Calculated properties

Cu6Sn in R-3m; PET-OMat-S (machine-learned potential) (remark: without LO-TO splitting); highest-frequency Γ mode without LO–TO splitting 211 1/cm
CoPd7 in Fm-3m; DFT-PBEsol (remark: without LO-TO splitting); highest-frequency Γ mode without LO–TO splitting 249 1/cm
W3MoCu2Al10 in P4/mmm; EAM (force field) (remark: without LO-TO splitting); highest-frequency Γ mode without LO–TO splitting 319 1/cm
La6In2SnGe in F222; SevenNet-0 (machine-learned potential) (remark: without LO-TO splitting); highest-frequency Γ mode without LO–TO splitting 129 1/cm
KLiWO4 in I-4; PET-OMAD-S (machine-learned potential) (remark: without LO-TO splitting); highest-frequency Γ mode without LO–TO splitting 930 1/cm
K2TaNbO6 in Cm; DFT-r2SCAN (remark: without LO-TO splitting); highest-frequency Γ mode without LO–TO splitting 835 1/cm
TaNbMo2 in Pmmm, -3% biaxial strain in the (010) plane, other dimensions held; DFT-r2SCAN (remark: without LO-TO splitting); highest-frequency Γ mode without LO–TO splitting 282 1/cm
Li3ReO4 in Imm2; DFT-PBEsol (remark: without LO-TO splitting); highest-frequency Γ mode without LO–TO splitting 903 1/cm
MoNb2WSe8 in Pmm2; GFN1-xTB (tight binding) (remark: without LO-TO splitting); highest-frequency Γ mode without LO–TO splitting 280 1/cm
Co4PtNi in P-6m2; MACE-MPA-0 (machine-learned potential) (remark: without LO-TO splitting); highest-frequency Γ mode without LO–TO splitting 258 1/cm
NbSe2 in I41/a; DFT-r2SCAN (remark: without LO-TO splitting); highest-frequency Γ mode without LO–TO splitting 322 1/cm
UReB3 in P63/mmc, +2.4% biaxial strain in the (0001) plane; DFT-r2SCAN (remark: without LO-TO splitting); highest-frequency Γ mode without LO–TO splitting 892 1/cm